DFT results

Within DFT (PBEsol), Cu₂ZnSi₂ (C2/m) (under biaxial strain of -1% in the (001) plane) (remark: doubtful) is found to have an energy relative to the unstrained cell of 0.264 meV/atom.
PtPd₂Au (P4/mmm) (under biaxial strain of +1% in the (001) plane) was studied in HSE06 hybrid DFT (remark: doubtful), where its energy relative to the unstrained cell equals 1.626 meV/atom.
C18H16N2O4 (P-1) (-3% biaxial strain in the (100) plane, other dimensions held) was studied in r²SCAN+D3(BJ), where its energy relative to the unstrained cell equals 2.281 meV/atom and its mean in-plane stress, positive in tension equals -1.492 GPa.
Ag₈Ni (I4/mmm) (under biaxial strain of +3% in the (001) plane, other dimensions fixed) was studied in MACE-MPA-0 (machine-learned potential), where its energy relative to the unstrained cell equals 15.75 meV/atom and its mean in-plane stress, positive in tension equals 4.449 GPa.
gamma-lead tetragermanate ([100] axis strained uniaxially by +2.4%) was studied in r2SCAN meta-GGA, where its energy relative to the unstrained cell equals 2.745 meV/atom and its uniaxial stress, positive in tension equals 3.059 GPa.
NiAl3 (Pmmm) (-2.4% biaxial strain in the (010) plane, other dimensions held) was studied in PET-OMAD-S (machine-learned potential), where its energy relative to the unstrained cell equals 14.22 meV/atom and its mean in-plane stress, positive in tension equals -7.317 GPa.
Within PET-OMat-S (machine-learned potential), ordered In₀.₄Al₀.₂Ga₀.₄P₀.₈As₀.₂ (Cm) ([100] axis strained uniaxially by +2.4%) is found to have an energy relative to the unstrained cell of 4.497 meV/atom and a uniaxial stress, positive in tension of 2.532 GPa.
Ba2SrAl2SnO9 (P-3m1) (+1.5% biaxial strain in the (0001) plane) was studied in DFT (PBEsol), where its energy relative to the unstrained cell equals 4.564 meV/atom and its mean in-plane stress, positive in tension equals 4.253 GPa.
cadmium telluride (+1.5% shear deformation between [001] and [110]) was studied in MACE-MPA-0+D3(BJ) (machine-learned potential), where its energy relative to the unstrained cell equals 0.431 meV/atom and its shear stress equals 0.260 GPa.
Within r2SCAN meta-GGA, HfTa (Pm-3m) (-2.25% biaxial strain in the (001) plane) (remark: doubtful) is found to have an energy relative to the unstrained cell of -1.696 meV/atom.
Within SevenNet-l3i5 (machine-learned potential), Ti₂N₂S (Cmc2₁) ([001] axis strained uniaxially by -2%) is found to have an energy relative to the unstrained cell of 1.012 meV/atom and a uniaxial stress, positive in tension of -0.855 GPa.
silicon diselenide (P-3m1) (under biaxial strain of +2.25% in the (0001) plane, other dimensions fixed) was studied in r²SCAN+D3(BJ), where its energy relative to the unstrained cell equals 13.41 meV/atom and its mean in-plane stress, positive in tension equals 4.210 GPa.
Nb3B4 (Immm) (-1% biaxial strain in the (100) plane) was studied in PET-OMat-S (machine-learned potential), where its energy relative to the unstrained cell equals 4.052 meV/atom and its mean in-plane stress, positive in tension equals -6.163 GPa.
Within PET-OMat-S (machine-learned potential), Ti₃Co₅Al₄ (Pmm2) (under biaxial strain of +3% in the (010) plane) is found to have an energy relative to the unstrained cell of 15.93 meV/atom and a mean in-plane stress, positive in tension of 5.925 GPa.
Within PET-MAD-S 1.6 (machine-learned potential), D022 NbNi₃ (under biaxial strain of -0.75% in the (001) plane) is found to have an energy relative to the unstrained cell of 1.431 meV/atom and a mean in-plane stress, positive in tension of -2.561 GPa.
Na₃TeF (Pm-3m) (under biaxial strain of +0.5% in the (001) plane) was studied in PET-MAD-S 1.6+D3(BJ) (machine-learned potential), where its energy relative to the unstrained cell equals 0.267 meV/atom and its mean in-plane stress, positive in tension equals 0.461 GPa.
Si₂CN₄ (Aea2) (uniaxially strained by +1% along [010], zero transverse strain) was studied in r2SCAN meta-GGA, where its energy relative to the unstrained cell equals 1.968 meV/atom and its uniaxial stress, positive in tension equals 4.765 GPa.
Within SevenNet-l3i5 (machine-learned potential), BaGa₄O₇ (Pmn2₁) (under biaxial strain of +1% in the (001) plane, other dimensions fixed) is found to have an energy relative to the unstrained cell of 0.879 meV/atom and a mean in-plane stress, positive in tension of 0.922 GPa.
Within PET-OMat-S (machine-learned potential), Ta₂Ir₅Co (Amm2) (under biaxial strain of -0.5% in the (001) plane) is found to have an energy relative to the unstrained cell of 1.353 meV/atom and a mean in-plane stress, positive in tension of -2.946 GPa.
Within rVV10, beta-acetonitrile (MeCN) (Cmc2₁) (uniaxially strained by +4.5% along [010], zero transverse strain) is found to have an energy relative to the unstrained cell of 1.198 meV/atom and a uniaxial stress, positive in tension of 0.801 GPa.
Pd8Sn3Pb (Pm) (-1% uniaxial strain along [100]) was studied in PET-OMat-S (machine-learned potential), where its energy relative to the unstrained cell equals 0.308 meV/atom and its uniaxial stress, positive in tension equals -0.575 GPa.
Ti₉O₁₇ (P-1) (under biaxial strain of +2% in the (010) plane) was studied in PET-OMat-S (machine-learned potential), where its energy relative to the unstrained cell equals 8.367 meV/atom and its mean in-plane stress, positive in tension equals 5.929 GPa.
Within MACE-MPA-0 (machine-learned potential), ordered Ag₂Si₀.₅Ge₀.₅S₃ (P1) ([100] axis strained uniaxially by -2%) is found to have an energy relative to the unstrained cell of 1.127 meV/atom and a uniaxial stress, positive in tension of -0.790 GPa.
Na₂AgTl₃S₆ (C2/m) (under biaxial strain of +1.5% in the (001) plane) was studied in PET-MAD-S 1.6 (machine-learned potential), where its energy relative to the unstrained cell equals 3.167 meV/atom and its mean in-plane stress, positive in tension equals 1.510 GPa.
AuIn₂ (Fm-3m) ([111] axis strained uniaxially by -0.75%) was studied in PET-MAD-S 1.6 (machine-learned potential), where its energy relative to the unstrained cell equals 0.242 meV/atom and its uniaxial stress, positive in tension equals -0.403 GPa.
Within PET-OMAD-S (machine-learned potential), TiAu₄ (I4/m) ([100] axis strained uniaxially by +0.5%) is found to have an energy relative to the unstrained cell of 0.103 meV/atom and a uniaxial stress, positive in tension of 0.416 GPa.
Within GFN1-xTB (tight binding), wurtzite AlAs (P63mc) (+1% uniaxial strain along [0001]) is found to have an energy relative to the unstrained cell of 0.776 meV/atom and a uniaxial stress, positive in tension of 1.146 GPa.
Ba₂Mg₂Sb₃ (C2/m) ([001] axis strained uniaxially by +1%) was studied in DFT (PBEsol), where its energy relative to the unstrained cell equals 0.613 meV/atom and its uniaxial stress, positive in tension equals 0.607 GPa.
Within r²SCAN+D3(BJ), C₆H₉N₃S₂ (P2₁) (under biaxial strain of -1.2% in the (001) plane) is found to have an energy relative to the unstrained cell of 0.212 meV/atom and a mean in-plane stress, positive in tension of -0.227 GPa.
Li4CrFe3O8 (P2/m) (-2.4% biaxial strain in the (001) plane) was studied in rigid-ion Morse (force field), where its energy relative to the unstrained cell equals 13.27 meV/atom and its mean in-plane stress, positive in tension equals -10.66 GPa.
BiSbP2Te6 (Cm) (-4.5% biaxial strain in the (100) plane) was studied in r²SCAN+D3(BJ), where its energy relative to the unstrained cell equals 30.46 meV/atom, its mean in-plane stress, positive in tension equals -3.635 GPa and its density of states within about 0.2 eV of the Fermi level equals 0.031 states/eV per atom.
Within PET-MAD-S 1.6+D3(BJ) (machine-learned potential), ordered Mg₀.₅Zn₀.₅Se (P-6m2) ([0001] axis strained uniaxially by +1%) is found to have an energy relative to the unstrained cell of 0.469 meV/atom and a uniaxial stress, positive in tension of 0.612 GPa.